Computed values

PdPtTiMg (F4̄3m, #216); BLYP (remark: doubtful: it includes the strain energy of another functional's geometry); ΔH_f -0.8 eV atom⁻¹